When CoMnSi(001) surface [Pnma] (13.6 Å film) is calculated with PBEsol, the computed band gap is 0.00 eV. We ran PBEsol on As4BVZn2 [I-4] (remark: doubtful: the cell is unstable against strain in DFT) and found that its elastic constant C11 is 87.78 GPa, its elastic constant C12 is 80.56 GPa, its elastic constant C13 is 75.70 GPa, its elastic constant C33 is 119.1 GPa and its elastic constant C44 is -4.82 GPa. When a neutral O interstitial in In4NPAs2 [P1] (32-atom cell, from the pure elements) is calculated with r2SCAN, the formation energy is -1.65 eV. When Ge_{As} in As2BiMg6Sb [Fmm2] (1 in 10) is calculated with PBE, the lattice constant a is 8.738 Å, the lattice constant b is 9.402 Å, the lattice constant c is 13.33 Å, the mean distance from the doped site to its 6 nearest neighbours is 2.672 Å and the change in volume per atom is -0.081 %. When an ultrathin sheet of Ge2InS5Sb [P3m1] (2 layers) is calculated with HSE06@PBE (remark: doubtful), the ionization potential is 5.41 eV. When Al_{Sn} (site 4 of 4) in S7Sn4Te [P3m1] (25% Al) is calculated with LDA, the density of states within about 0.4 eV of the Fermi level is 0.302 states/eV per atom. We ran r²SCAN+rVV10 on a (11-20)-cut slab of GeTe (about 8 Å thick, with Cd for the outermost Ge) and found that its ionization potential is 5.04 eV. When Nb_{W} in a sheet of SeTeW (1 in 12) is calculated with MACE-MPA-0+D3(BJ) (machine-learned potential), the substitution energy is -1.34 eV. We ran PBE on V_{Sc}× (site 3 of 3) in InN6Sc5 [Cmmm] (24-atom cell) and found that its mean outward shift of the defect site's first shell of neighbours is 0.139 Å and its largest shift of a host atom is 0.160 Å. We ran LDA on As_{Na}× in AsNaZn [P4/nmm] (24-atom cell, from the pure elements) (remark: doubtful: it includes the strain energy of another functional's geometry) and found that its formation energy is 2.23 eV. We ran PET-MAD-S 1.6 (machine-learned potential) on Ag3Cl4Li(100) surface [C2/m] (19.1 Å film) and found that its surface energy is 0.38 J/m². We ran PBE on a (110) film of Co2Pd (about 7 Å thick ({100} on the underlying cubic axes)) and found that its net magnetic moment is 1.32 μB per atom. We ran PBE on AlGa3O6 [Cm] and found that its volume is 10.7 Å³ per atom. We ran PET-OMat-S (machine-learned potential) on C4Ge3Sn [Pm] and found that its energy of mixing from GeC and SnC in the R-3m structure is 54.21 meV/atom. When CdCl8Li4Zn [F-43m] is calculated with PBEsol, the density is 2.872 g/cm³, the mean distance to the nearest neighbour is 2.405 Å, the lattice constant a is 10.42 Å, the mean distance from Zn to its 4 nearest neighbours is 2.291 Å and the mean distance from Cd to its 4 nearest neighbours is 2.444 Å. We ran r2SCAN on W substituting for Ti in TiSi [Cmmm] (1 in 16) and found that its density of states within about 0.4 eV of the Fermi level is 0.557 states/eV per atom. When a (11-20)-cut slab of Cs2O (about 8 Å thick, with Rb for the outermost Cs) is calculated with PBE, the ionization potential is 1.83 eV. We ran PBE on the (010) surface of Ta4WTiC6 [C2/m] (4.7 Å film) and found that its density of states within about 0.2 eV of the Fermi level is 0.668 states/eV per atom. When the (111) surface of L12 Ni3Fe [Pm-3m] (8.1 Å film) is calculated with PBEsol, the surface energy is 2.35 J/m². When CuP3Si2(11-20) surface [P3m1] (3.7 Å film) is calculated with PBE, the ionization potential is 5.36 eV. We ran rVV10 on an ultrathin sheet of MoO6W [Pmc2_1] (1 layer) and found that its mean distance to the nearest neighbour is 1.791 Å, its height between the outermost atoms is 6.443 Å, its lattice constant a is 3.732 Å and its lattice constant b is 3.856 Å. We ran PET-MAD-S 1.6 (machine-learned potential) on AlMg4Sb [R-3m] and found that its lowest optical phonon at the zone centre (negative if imaginary) is 78.48 cm⁻¹. We ran vdW-DF2 on Bi_{Hf} in HfTe2 [P-3m1] (1 in 9) and found that its density of states within about 0.4 eV of the Fermi level is 0.257 states/eV per atom. We ran r2SCAN on a neutral Mg vacancy (site 1 of 3) in MgZnO2 [P3m1] (48-atom cell) (remark: doubtful: the moment doesn't fit the electron count, so bands are partly filled on this k-mesh) and found that its net spin moment of the cell is 1.841 μB and its largest spin moment on one atom is 0.271 μB.